DFT results

compound	symmetry	case	method	remark	result
Al$_7$BN$_8$	Cm	Pt interstitial (Pt$_{i}$), an ordered alloy	hybrid DFT (HSE06)	a further charge may be stable; a lower state may be missing; this method missed its lab check	maximum stable charge state 4 e; lower limit of the stable charge states -2 e
cubic aluminium antimonide	-	Ba substitutional on Al (Ba$_{Al}$)	r²SCAN+rVV10 with HSE06 band edges	this method missed its lab check	maximum stable charge state 1 e; lower limit of the stable charge states -1 e
ferroelectric orthorhombic hafnium dioxide	-	Li substitutional on Hf (Li$_{Hf}$)	hybrid DFT (HSE06)	the carriers may be the host's own; a charge may not be stable	maximum stable charge state 3 e
BN	F-43m	interstitial Ar	DD-RSH-CAM	the carriers may be the host's own; a lower state may be missing; this method missed its lab check	maximum stable charge state 2 e; lower limit of the stable charge states -2 e
Aurivillius-phase SrBi2Ta2O9	Cmc21	interstitial Mn	r²SCAN with HSE06 band edges	a lower state may be missing; the carriers may be the host's own; a charge may not be stable; a further charge may be stable	maximum stable charge state 7 e
Ta3N5	Cmcm	Au on Ta's site, on the 8f site with 6 N neighbours at a mean 2.09 Å	r²SCAN with HSE06 band edges	a further charge may be stable	maximum stable charge state 0.00 e; lower limit of the stable charge states -4 e
rock-salt lead monoselenide	Fm$\bar{3}$m	H substitutional on Se (H$_{Se}$)	DD-RSH-CAM	a further charge may be stable; this method missed its lab check	maximum stable charge state 1 e; lower limit of the stable charge states 0.00 e
luzonite-type Ga$_3$AlAs$_4$	-	Mn interstitial (Mn$_{i}$), an ordered alloy	r²SCAN with HSE06 band edges	a lower state may be missing	maximum stable charge state 2 e; lower limit of the stable charge states 0.00 e
Ga7AlAs8	F-43m	Zr on Al's site, an ordered alloy	hybrid DFT (HSE06)	a further charge may be stable; this method missed its lab check	maximum stable charge state 1 e; lower limit of the stable charge states 0.00 e
zinc-blende indium monoantimonide	F$\bar{4}$3m	I substitutional on Sb (I$_{Sb}$)	r²SCAN+rVV10 with HSE06 band edges	this method missed its lab check	maximum stable charge state 2 e; lower limit of the stable charge states 0.00 e
GeAsSe	Pnna	Au interstitial (Au$_{i}$)	r²SCAN+rVV10 with HSE06 band edges	a lower state may be missing; a further charge may be stable	maximum stable charge state 1 e; lower limit of the stable charge states -1 e
CuAu-I GaAlAs$_2$	-	I substitutional on As (I$_{As}$), an ordered alloy	r²SCAN with HSE06 band edges	a further charge may be stable	maximum stable charge state 2 e; lower limit of the stable charge states 0.00 e
InAl$_3$P$_4$	P$\bar{4}$3m	Cu substitutional on In (Cu$_{In}$), an ordered alloy	r²SCAN with HSE06 band edges	this method missed its lab check	maximum stable charge state 1 e; lower limit of the stable charge states -2 e
Mg$_3$CdTe$_4$	P$\bar{4}$3m	Si substitutional on Mg (Si$_{Mg}$), an ordered alloy	r²SCAN+rVV10 with HSE06 band edges	a further charge may be stable	maximum stable charge state 2 e
InAlP$_2$	P$\bar{4}$m2	Ce substitutional on In (Ce$_{In}$)	r²SCAN with HSE06 band edges	a further charge may be stable; not checked against measurements	maximum stable charge state 1 e; lower limit of the stable charge states 0.00 e
arsenic(III) selenide (As$_2$Se$_3$)	C2/m	Pt interstitial (Pt$_{i}$)	r²SCAN+rVV10 with HSE06 band edges	a lower state may be missing; a charge may not be stable; a further charge may be stable; this method missed its lab check	maximum stable charge state 4 e
Al4Sb3As	P-43m	C on Al's site, an ordered alloy	DD-RSH-CAM	this method missed its lab check	maximum stable charge state 1 e; lower limit of the stable charge states -1 e
2H-molybdenum(IV) telluride	-	vanadium substitutional on Mo	r²SCAN+rVV10 with HSE06 band edges	this method missed its lab check	maximum stable charge state 0.00 e; lower limit of the stable charge states -1 e
zinc-blende cadmium(II) telluride	F$\bar{4}$3m	Nb substitutional on Cd (Nb$_{Cd}$)	r²SCAN+rVV10 with HSE06 band edges	a further charge may be stable; a charge may not be stable	maximum stable charge state 2 e
cubic zinc(II) sulfide	-	As interstitial (As$_{i}$)	DD-RSH-CAM	a lower state may be missing; a further charge may be stable; the guest may have taken a host atom's site; this method missed its lab check	maximum stable charge state 3 e
zinc-blende ZnTe	-	Nb substitutional on Zn (Nb$_{Zn}$)	hybrid DFT (HSE06)	a further charge may be stable	maximum stable charge state 1 e
Al$_8$SbAs$_7$	F$\bar{4}$3m	Sn substitutional on Al (Sn$_{Al}$), an ordered alloy, on the 16e site with 4 As neighbours at a mean 2.48 Å	DD-RSH-CAM	a further charge may be stable; this method missed its lab check	maximum stable charge state 1 e; lower limit of the stable charge states 0.00 e
tetraboron carbide (B$_4$C)	Cm	Bi substitutional on C (Bi$_{C}$), on the 2a site with 6 B neighbours at a mean 1.74 Å	DD-RSH-CAM	this method missed its lab check	maximum stable charge state 1 e; lower limit of the stable charge states -1 e
Ga$_3$AlP$_4$	P$\bar{4}$3m	Ta substitutional on Al (Ta$_{Al}$), an ordered alloy	r²SCAN with HSE06 band edges	-	maximum stable charge state 2 e
trigonal yttrium oxide fluoride	-	Pt substitutional on Y (Pt$_{Y}$)	DD-RSH-CAM	a further charge may be stable; the carriers may be the host's own; a charge may not be stable	maximum stable charge state 3 e
GaAlSb$_2$	P$\bar{4}$m2	Ru interstitial (Ru$_{i}$), an ordered alloy	r²SCAN+rVV10 with HSE06 band edges	a lower state may be missing; a charge may not be stable	maximum stable charge state 2 e
GaAl3P4	P-43m	Ce on Al's site, an ordered alloy	hybrid DFT (HSE06)	a charge may not be stable; not checked against measurements	maximum stable charge state 1 e; lower limit of the stable charge states 0.00 e
gallium(III) antimonide-I	-	Fe interstitial (Fe$_{i}$)	DD-RSH-CAM	a lower state may be missing; a further charge may be stable; this method missed its lab check	maximum stable charge state 2 e; lower limit of the stable charge states 0.00 e
Zn$_4$SeS$_3$	P$\bar{4}$3m	Er substitutional on Zn (Er$_{Zn}$), an ordered alloy	r²SCAN with HSE06 band edges	a charge may not be stable; the carriers may be the host's own; a further charge may be stable; this method missed its lab check	maximum stable charge state 1 e
BiSbTe$_3$	P2/m	Ta interstitial (Ta$_{i}$), an ordered alloy	DD-RSH-CAM	a lower state may be missing; a charge may not be stable; a further charge may be stable; this method missed its lab check	maximum stable charge state 5 e
MgZn3Se4	P-43m	interstitial Au, an ordered alloy	hybrid DFT (HSE06)	a lower state may be missing; a further charge may be stable; this method missed its lab check	maximum stable charge state 1 e; lower limit of the stable charge states -1 e
MgZnSe$_2$	P$\bar{4}$m2	P substitutional on Se (P$_{Se}$), an ordered alloy	r²SCAN+rVV10 with HSE06 band edges	a charge may not be stable; a further charge may be stable; this method missed its lab check	maximum stable charge state 2 e